gas-phase reaction CH3CH2OH + Si(OCH3)(OSiH3)3 → Si(OH)(OSiH3)3 + CH3CH2OCH3, second reactant: a molecular model of a methoxy group; surface modeled: silica by PW6B95-D3(BJ)//ωB97X-D3(BJ) (remark: not checked against measurements) → 298 K reaction enthalpy -15.7 kJ/mol
heavily fluorine-doped In2O3 (Ia-3) with 4.17% oxygen-site substitution (1.9×10²¹ cm⁻³), neutral dopants arranged periodically, fixed undoped r2SCAN cell, without spin-orbit interaction by HSE06 on r²SCAN geometries (remark: not checked against measurements) → number of conduction electrons per impurity atom 1, computed intrinsic band gap of the host material 2.587 eV
wurtzite Al0.67Sc0.33N with 12.5% Lu on the cation sublattice, zero stress, single Al26Sc16Lu6N48 SQS, monodomain state by LDA (remark: not checked against measurements) → e33 piezoelectric coefficient 3.45 C/m², e31 piezoelectric coefficient -0.91 C/m², e15 piezoelectric coefficient -0.19 C/m², clamped-film piezoelectric coefficient e31,f -4.14 C/m²
silicon, point defect Rh_i, μ_tot(q = +1) = 2 μB, μ_tot(q = 0) = 1 μB by DD-r²SCAN (remark: such values missed their lab check) → vertical emission energy for recombination of a conduction band electron with the defect in charge state +1 0.94 eV, vertical electron photoionization energy of the defect in charge state 0 1.03 eV, vertical emission energy for recombination of a valence band hole with the defect in charge state 0 0.12 eV, vertical photoionization energy for hole emission from charge state +1 0.21 eV
RuI2 adsorbed on Al-terminated RuAl(100) by r²SCAN+rVV10//rev-vdW-DF2 (remark: the same calculation in rev-vdW-DF2 missed its lab check) → formation energy relative to Ru(s), HI(g) and H2(g) -2.55 eV
the reaction Al(CH3)2ClF* + TiF3* → Ti(CH3)F3* + Al(CH3)ClF* on Al-terminated Al3Ti(110) by r²SCAN+rVV10//rev-vdW-DF2 (remark: the same calculation in rev-vdW-DF2 missed its lab check; may include the slab's own magnetism; a lower minimum lies just before the saddle) → Ea relative to separately adsorbed reactants 1.25 eV
monoclinic zirconium dioxide (space group P21/c, No. 14), V_O–F_O pair, charge +1, on the O site with 4 Zr at 2.15 to 2.27 Å and the O site with 3 Zr at 2.05 to 2.16 Å, atom: O with 4 Zr at 2.13 to 2.33 Å, 2.6 Å from the defect by HSE06 ΔSCF on r²SCAN geometries (remark: such values missed their lab check) → ΔEB(O 1s) relative to the same site in the perfect lattice 0.37 eV, O 1s XPS chemical shift vs. the mean of all oxygen sites in the defect-free crystal 0.62 eV
aluminum (space group Fm-3m, No. 225), shear displacement of 1/6[11-2] across the (111) slip plane, twinning slip on the layer neighbouring an intrinsic stacking fault by LDA on r²SCAN geometries (remark: not checked against measurements) → unstable stacking energy measured from the perfect lattice, with relaxation only perpendicular to the slip plane 225 mJ/m², γ at the end point of the slip curve, zero at the perfect crystal, atoms relaxed only perpendicular to the slip plane 124 mJ/m²